DFT results

Task: estimate the GGA-PBEsol result for In<sub>6</sub>As<sub>5</sub>Sb in No. 156 (remark: doubtful).
Answer: elastic stiffness constant C<sub>44</sub> 22.08 GPa, ν (Hill average) 0.353, Vickers hardness (empirical model) 2.594 GPa, longitudinal sound speed in the polycrystalline material 3.675 km/s, polycrystalline shear wave velocity 1.751 km/s and elastic Debye temperature θ<sub>D</sub> 190.3 K

Q: What does PET-OMat-S+D3(BJ) (machine-learned potential) give for ordered Hg<sub>0.5</sub>Cd<sub>0.5</sub>Te in No. 160?
A: The elastic stiffness constant C<sub>44</sub> is 10.17 GPa, the ν (Hill average) is 0.364, the longitudinal sound speed in the polycrystalline material is 2.859 km/s, the polycrystalline shear wave velocity is 1.323 km/s and the elastic Debye temperature θ<sub>D</sub> is 135.7 K.

Task: estimate the PET-OMAD-S (machine-learned potential) result for ordered Sn<sub>1.5</sub>Ge<sub>0.5</sub>C in No. 119.
Answer: elastic stiffness constant C<sub>44</sub> 62.91 GPa, ν (Hill average) 0.287, Vickers hardness (empirical model) 6.952 GPa, longitudinal sound speed in the polycrystalline material 4.896 km/s, polycrystalline shear wave velocity 2.678 km/s and elastic Debye temperature θ<sub>D</sub> 330.2 K

Q: What does GGA-PBE give for AuScHg<sub>2</sub> in No. 225?
A: The elastic stiffness constant C<sub>44</sub> is 45.91 GPa and the ν (Hill average) is 0.418.

Task: estimate the GGA-PBEsol result for Hf<sub>5</sub>SiN<sub>8</sub> in No. 216.
Answer: elastic stiffness constant C<sub>44</sub> 110.7 GPa, ν (Hill average) 0.302, longitudinal sound speed in the polycrystalline material 6.170 km/s, polycrystalline shear wave velocity 3.286 km/s and elastic Debye temperature θ<sub>D</sub> 475.2 K

Q: What does GGA-PBE give for MnFeCo6 in Fm-3m?
A: The elastic stiffness constant C<sub>44</sub> is 126.2 GPa, the maximum site-projected spin moment is 2.627 μ_B, the ν (Hill average) is 0.273, the longitudinal sound speed in the polycrystalline material is 5.467 km/s, the polycrystalline shear wave velocity is 3.055 km/s and the elastic Debye temperature θ<sub>D</sub> is 453.7 K.

Task: estimate the LDA result for bismuth tetrathiophosphate (BiPS<sub>4</sub>) in No. 82 (in the unit cell of InPS<sub>4</sub>) (remark: doubtful).
Answer: elastic stiffness constant C<sub>44</sub> -105.5 GPa

Task: estimate the LDA result for As in Im-3m.
Answer: elastic stiffness constant C<sub>44</sub> 36.48 GPa, ν (Hill average) 0.348, longitudinal sound speed in the polycrystalline material 4.514 km/s, polycrystalline shear wave velocity 2.178 km/s and elastic Debye temperature θ<sub>D</sub> 278.9 K
Experimentally, As (R-3m) has a Debye temperature of 280 K.

Task: estimate the PET-OMAD-S+D3(BJ) (machine-learned potential) result for PbHgSeTe in P63mc.
Answer: elastic stiffness constant C<sub>44</sub> 3.60 GPa and ν (Hill average) 0.361

Task: estimate the Stillinger-Weber (force field) result for CdZn2S3 in P3m1.
Answer: elastic stiffness constant C<sub>44</sub> 28.16 GPa

Task: estimate the PET-MAD-S 1.6 (machine-learned potential) result for WRu<sub>3</sub>N<sub>4</sub> in No. 164.
Answer: elastic stiffness constant C<sub>44</sub> 47.71 GPa, ν (Hill average) 0.361, longitudinal sound speed in the polycrystalline material 5.159 km/s, polycrystalline shear wave velocity 2.406 km/s and elastic Debye temperature θ<sub>D</sub> 371.6 K

Q: What does GFN1-xTB (tight binding) give for SnSi<sub>2</sub>Ge<sub>3</sub> in No. 156?
A: The elastic stiffness constant C<sub>44</sub> is 26.80 GPa, the ν (Hill average) is 0.302, the Vickers hardness (empirical model) is 4.769 GPa, the longitudinal sound speed in the polycrystalline material is 5.022 km/s, the polycrystalline shear wave velocity is 2.674 km/s and the elastic Debye temperature θ<sub>D</sub> is 305.8 K.

Q: What does PET-OMat-S (machine-learned potential) give for YCo<sub>4</sub>Al<sub>8</sub> in No. 139?
A: The elastic stiffness constant C<sub>44</sub> is 65.13 GPa, the ν (Hill average) is 0.235, the longitudinal sound speed in the polycrystalline material is 6.973 km/s, the polycrystalline shear wave velocity is 4.103 km/s and the elastic Debye temperature θ<sub>D</sub> is 558.2 K.

Q: What does SevenNet-l3i5 (machine-learned potential) give for CuAu-ordered Ga2AsSb in P-4m2?
A: The elastic stiffness constant C<sub>44</sub> is 27.72 GPa, the ν (Hill average) is 0.292, the Vickers hardness (empirical model) is 3.528 GPa, the longitudinal sound speed in the polycrystalline material is 3.895 km/s, the polycrystalline shear wave velocity is 2.111 km/s and the elastic Debye temperature θ<sub>D</sub> is 234.9 K.

Q: What does MACE-MPA-0 (machine-learned potential) give for Ca2MgPbGe2 in P-4m2?
A: The elastic stiffness constant C<sub>44</sub> is 1.61 GPa.

Q: What does GGA-PBE give for Li<sub>6</sub>SnWS<sub>8</sub> in No. 111 (in the unit cell of Li<sub>6</sub>GeWS<sub>8</sub>)?
A: The elastic stiffness constant C<sub>44</sub> is 1.39 GPa.